Crystal & Space group & Case & Theory & Remark & Result & measured \\
\hline
Ni3SnO5 & Pc & - & r2SCAN+U+rVV10 & - & largest atomic moment 1.67 μB; magnetisation 0.25 T; lead of parallel spins over the best other order -75.6 meV per magnetic atom & - \\
GaInO$_{6}$V$_{2}$ & R3, rhombohedral & - & r2SCAN+U & - & formation energy -2.24 eV per atom & - \\
Ge$_{2}$SeTe & R-3m, rhombohedral & - & r2SCAN+rVV10 & - & shear modulus 49 GPa; Young's modulus 114 GPa & - \\
B$_{4}$FeLa$_{2}$Rh$_{4}$ & Fmmm, orthorhombic & - & DFT-PBEsol & - & magnetic moment 0.00 μB per atom & - \\
AgPdNbO4 & Ama2 & no spin & DFT-r2SCAN & - & calculated band gap 0.00 eV & - \\
MgO$_{4}$P & C2/m, monoclinic & nonmagnetic calculation & r2SCAN+U & - & density 2.74 g/cm³ & - \\
HfMn3Co4 & Im-3m & - & DFT-r2SCAN & - & bulk modulus 181 GPa & - \\
Fr3NaPt2BiSb3 & Pm & - & r2SCAN+rVV10 & - & volume 38.4 Å³ per atom & - \\
HfLaO$_{5}$Sb & P2$_{1}$/c, monoclinic & - & r2SCAN+rVV10 & - & volume 13.8 Å³ per atom & - \\
Fe21Ga7O40 & P1 & - & r2SCAN+U & - & magnetic moment 0.90 μB per atom & - \\
AgMg$_{2}$O$_{8}$P$_{2}$ & I4cm, tetragonal & - & DFT-HSE06 & - & formation energy -2.25 eV per atom & - \\
HfNi$_{2}$O$_{5}$ & P-1, triclinic & - & r2SCAN+U & - & calculated band gap 1.00 eV & - \\
Ba$_{2}$BiCoO$_{5}$ & P-1, triclinic & - & r2SCAN+U & - & density 6.74 g/cm³; energy above competing phases 31 meV/atom & - \\
O$_{5}$Pb$_{3}$Zr & P2$_{1}$/c, monoclinic & - & r2SCAN+rVV10 & - & formation energy -2.08 eV per atom & - \\
CuNO$_{6}$W & P-1, triclinic & - & r2SCAN+rVV10 & - & density 4.12 g/cm³; energy above competing phases 122 meV/atom; cohesive energy 5.02 eV/atom & - \\
AsGaO$_{6}$Ti & P2$_{1}$/c, monoclinic & - & r2SCAN+rVV10 & - & formation energy -2.26 eV per atom & - \\
B$_{4}$NWZr$_{2}$ & R-3m, rhombohedral & - & DFT-r2SCAN & - & formation energy -0.92 eV per atom & - \\
As$_{2}$KMn$_{4}$NaTe$_{2}$ & Amm2, orthorhombic & (001) slab & r2SCAN+rVV10 & may be polar & surface energy 0.33 J/m² & - \\
Ga$_{2}$SnTe & I-42d, tetragonal & - & r2SCAN+rVV10 & - & bulk modulus 47 GPa & - \\
C$_{2}$Mg & P4$_{2}$/mnm, tetragonal & - & r2SCAN+rVV10 & - & shear modulus 29 GPa; Young's modulus 79 GPa & - \\
In$_{2}$MgS$_{4}$ & Fd-3m, cubic & - & DFT-r2SCAN & - & density 4.03 g/cm³; energy above competing phases -10 meV/atom; cohesive energy 3.66 eV/atom & density 4.132 g/cm³ (spinel, X-ray density) \\
AlIrMn & I4/mmm, tetragonal & (114) slab & DFT-r2SCAN & - & surface energy 2.05 J/m² & - \\
CdPbSr$_{2}$ & Fm-3m, cubic & species: N2, one step: N2 & DFT-r2SCAN & - & energy given off on taking up N2 2.34 eV per molecule; mass that the first step takes up as N2 1.0 % & - \\
As$_{3}$Ca$_{3}$Zr$_{4}$ & Cmmm, orthorhombic & - & DFT-r2SCAN & - & volume 25.0 Å³ per atom & - \\
Be$_{6}$Fe$_{5}$Zn$_{2}$ & R-3m, rhombohedral & - & DFT-PBEsol & - & volume 9.4 Å³ per atom & - \\
Ba$_{2}$MoO$_{6}$Ta & Fm-3m, cubic & - & DFT-r2SCAN & - & magnetic moment 0.00 μB per atom & - \\
MnNa$_{2}$Nb$_{2}$O$_{5}$ & R3m, rhombohedral & - & r2SCAN+U & - & volume 11.2 Å³ per atom & - \\
Fe$_{4}$Ge$_{2}$Nb$_{7}$ & C2/m, monoclinic & - & DFT-r2SCAN & - & formation energy -0.20 eV per atom & - \\
Mo$_{2}$N$_{3}$Y & P-31m, trigonal & - & DFT-r2SCAN & - & formation energy -1.02 eV per atom & - \\
Ge2WN4 & P63/mmc & no spin & DFT-r2SCAN & - & density 7.97 g/cm³; cohesive energy 5.34 eV/atom & - \\
K2SrTc2O5F2 & P4/nmm & - & DFT-r2SCAN & - & formation energy -2.31 eV per atom & - \\
AsSiTi$_{2}$ & Cmcm, orthorhombic & - & DFT-r2SCAN & - & density 5.19 g/cm³; energy above competing phases 51 meV/atom; cohesive energy 5.10 eV/atom; states at Fermi level 0.49 per eV per atom & - \\